Calculated properties

* Hf₀.₅Zr₀.₅O₂:(Mg,Ta) in the polar Pca2₁ phase, on 6.25% and 12.5% of cation sites respectively, zero stress, single Hf₁₃Zr₁₃Ta₄Mg₂O₆₄ SQS, homogeneous polarization switching via Pbcm, O ions crossing the cation planes: HSE06 on r2SCAN+rVV10 geometries theoretical band-gap energy (at the transition state) 4.61 eV
* clean (1̄11) face of ZrO₂ in the monoclinic phase, P atom (in Cl2P; bonded to 2 Cl, and to O of the surface) of reacted PCl3 (split into Cl2P (on O and Zr) and Cl (on Zr)), surface coverage 0.75 nm⁻²: r2SCAN on r2SCAN+rVV10 geometries (remark: other products may be lower) ground-state Bader charge of P 1.77 e, QTAIM charge of P in the presence of the core hole, including the hole's charge 1.52 e, change in adsorbate Bader electron population from the ground state to the core-hole state (overestimates electron transfer) 0.51
* Zr(NEtMe)4 adsorbed on hydroxylated β-Ga2O3(010), with 5.8 terminal OH and 5.8 bridging OH per nm², coverage 0.49 per nm², reacted: ZrC12H34N4 (with H2 from the surface, on O): HSE06-D3//r2SCAN+rVV10 (remark: not checked against measurements; other products may be lower) reactive adsorption energy relative to the gas-phase molecule (negative = exothermic) -2.65 eV
* a-Al₂O₃-coated a-In₃GaZn₂O₈, O atom (bonded to 3 Al at 1.74 to 1.84 Å; 2.9 Å from the defect's centre; 1.6 Å into the amorphous Al2O3 from the interface) at an O vacancy with added 2 F (charge 0; 0.7 Å into the amorphous In3GaZn2O8 from the interface) in a stack: r2SCAN ΔSCF on HSE06 geometries (remark: atoms' shifts narrowly missed their lab check; one small model of the interface) O 1s core-level shift relative to the same atom in the defect-free structure -0.59 eV
* Ni thermal ALD on Ni(111) with Ni(CH₂CHCH₂)₂ as the precursor and H₂O₂ as the co-reactant, doses: 10 Pa for 2 s then 100 Pa for 10 s, with 5 s purges: a mean-field microkinetic model on rev-vdW-DF2 (worse than guessing on published processes) (remark: this model missed its lab check; may miss an oxide, with no Hubbard U; the model has no sink for the precursor's carbon, so any that stays limits growth; self-limited growth, with solid C favoured) net Ni loading per cycle at T = 200 °C 1.6 atoms/nm²
* Co [Fm3̄m], Ti-O pair (Ti on Co's site and interstitial O), 1.83 Å pair in a 108-site cell, 3 host atoms common to both first shells, O–Co coordination number 3: r2SCAN meta-GGA atomic magnetic moment of titanium 0.54 μ_B, atomic magnetic moment of oxygen 0.06 μ_B
* Ni₃Si [Pm3̄m], Co_Ni defect: RPBE on r2SCAN geometries (remark: not checked against measurements) dissolution energy of Co with elemental bulk Co and Ni as reference states 0.37 eV
* GaAs, Vac_As–Se_As complex, μ_tot(q = +1) = 1 μB, μ_tot(q = 0) = 0 μB: r2SCAN meta-GGA (remark: one charge is never the lowest (negative U); other motions may carry the capture; one vibration describes it poorly; from an extrapolated curve; such barriers missed their lab check, and real ones can be far lower) activation barrier for capture of an electron at charge +1, Marcus model 0.13 eV
* GaSb [F4̄3m], Te on Sb's site at the Ga core of the 30° Shockley partial, Burgers vector 1/6⟨112⟩, line along ⟨110⟩, glide plane (111), core structure: glide set, with its core atoms paired along the line, one defect per 17.3 Å of line: r2SCAN meta-GGA (remark: this method missed its lab check in Si; includes the potential of a charged line, which depends on the cell) binding energy to the dislocation (positive = attractive) at a Fermi level 0.09 eV above the VBM 0.30 eV, binding energy to the dislocation (positive = attractive) at a Fermi level 0.36 eV above the VBM 0.30 eV
* gaseous IrCp(NMe3), name: (cyclopentadienyl)(trimethylamine)iridium: binary-encounter-Bethe (BEB) theory on G0W0 levels//ωB97X-D3(BJ) (remark: not checked against measurements) maximum total electron ionization cross section σ_max 35.5 Å², peak position of the electron-impact ionization cross section 67 eV
* reaction H₂* → 2 H* on Rh(111) precovered with 1.9 hfac per nm², 1.57 nm² cell, hfac: hexafluoroacetylacetonate: RPBE//rev-vdW-DF2 activation barrier relative to the adsorbed reactant 0.05 eV, reverse activation barrier from the separately adsorbed products 0.57 eV, E_TS − E(gas-phase reactant) 0.02 eV
* Co diffusion along the Cu(111)/N-terminated WC-type TaN(0001) coincidence interface, 4:3 surface unit cells, twist angle 30°, in-plane strain in TaN of -0.6% and -0.6%: RPBE (remark: the same calculation in r2SCAN missed its lab check; an idealized interface) energy of Co in the substitutional position above its ground-state configuration there 0.00 eV, energy of substitutional Co paired with an Cu-site vacancy, relative to the lowest-energy Co state there 0.25 eV
* silanol-terminated SiO₂ (α-cristobalite, (101) face) with 4.9 single ≡Si–OH sites per nm², Si atom (in a molecule with no bond to the surface; bonded to H, 2 O and C) of intact adsorbed SiHMe(OEt)2, surface coverage 0.61 nm⁻²: PBEsol ΔSCF on r2SCAN+rVV10 geometries (remark: its lab check passed, but had no case like this) Si 2p3/2 BE (vs. E_vac of the adsorbate-free surface, one-point calibration to experiment) 107.45 eV, ΔBE(Si 2p3/2) vs. the substrate peak -0.95 eV
* amorphous Ga-Zn oxide (Ga:Zn = 5:1), Ga atom (bonded to 4 O; 3.51 Å from the defect) at interstitial H (charge -1; as H on metal; nearest metals Ga at 1.5 Å, Ga at 2.7 Å, Ga at 2.8 Å, Ga at 3.2 Å and Zn at 3.4 Å): r2SCAN meta-GGA (remark: not checked against measurements; a learned potential made the glass; usually not the lowest form at this charge; without the cell's charged background, about 0.2 eV higher per unit of positive charge; with the core hole its sign may differ) initial-state Ga 1s binding energy relative to the average for gallium in the defect-free film 0.27 eV, initial-state ΔBE(Ga 1s) vs. the same atom without the defect -0.11 eV
* 4H-SiC, S_C–Mg_Si complex, 4H polytype, charge +1, spin 1/2, on the quasi-cubic site of C and the quasi-cubic site of Si, about C1 symmetry, nucleus: C with 4 Si at 1.88 to 1.90 Å, 2.84 Å from the atom with the most spin: HSE06 hybrid DFT smallest-magnitude principal component of the carbon-13 HFC tensor 1.45 MHz, A(¹³C) principal value (second largest in magnitude) 1.53 MHz, ¹³C hyperfine principal value A_zz (largest in magnitude) 32.5 MHz, core-polarization contribution to the ¹³C isotropic hyperfine coupling constant -11.7 MHz
* Mo₃Al [Pm3̄n], free-standing 0.64 nm diameter [110] nanowire, 15-atom Al₄Mo₁₁ repeat unit: PBEsol on rescaled r2SCAN geometries DOS at E_F 0.711 states/(eV atom)